Calculated properties

1. cubic LuNd3 in #221: r2SCAN meta-GGA (remark: 4f moments left out) magnetic moment 0.00 μB/atom